DFT results

TASK predicts that the (010) surface of IrAsTe (Pca21) (6.2 Å film) has a conduction band minimum below the vacuum level of 3.91 eV.
DFT-PBEsol gives the (100) surface of CaAl$_2$Te$_4$ (I422) (film thickness 4.0 Å) a conduction band minimum below the vacuum level of 3.47 eV.
DFT-HSE06 gives the (010) surface of MgCu$_2$SiSe$_3$Te (Cm) (film thickness 16.3 Å) a conduction band minimum below the vacuum level of 3.72 eV.
DFT-PBEsol gives the (010) surface of Sr$_6$S$_5$Se (C2/m) (film thickness 12.7 Å) a conduction band minimum below the vacuum level of 2.05 eV.
WC predicts that the (100) surface of barium zinc oxysulfide (BaZnOS) (Pca2$_1$) (film thickness 12.5 Å) has a conduction band minimum below the vacuum level of 1.81 eV.
vdW-DF2 gives a sheet of InSiTe$_3$ (P-31m) (thickness of 2 layers) a conduction band minimum below the vacuum level of 5.32 eV.
DFT-r2SCAN gives a sheet of SnZnTe$_2$ (P6$_3$mc) (1 ML) (remark: doubtful) a conduction band minimum below the vacuum level of 4.72 eV.
r²SCAN+SOC gives the (11-20) surface of ScInSe2 (R3m) (7.6 Å film) a conduction band minimum below the vacuum level of 3.92 eV.
HSEsol gives a (010) film of BeZnS2 (about 12 Å thick ({10-10} on the underlying hexagonal axes), with Se for the outermost S) a conduction band minimum below the vacuum level of 2.63 eV.
DFT-r2SCAN predicts that the (010) surface of monoclinic europium(II) iodide (film thickness 8.1 Å) has a conduction band minimum below the vacuum level of 1.81 eV.
BEEF-vdW gives the (010) surface of sigma-nickel pyrophosphate (P2$_1$/c) (film thickness 4.9 Å) (remark: not the ground state) a conduction band minimum below the vacuum level of 6.37 eV.
rSCAN predicts that neutral antisite S on the W sublattice in a sheet of WMoS$_4$ (supercell of 24 atoms) has a conduction band minimum below the vacuum level of 5.32 eV.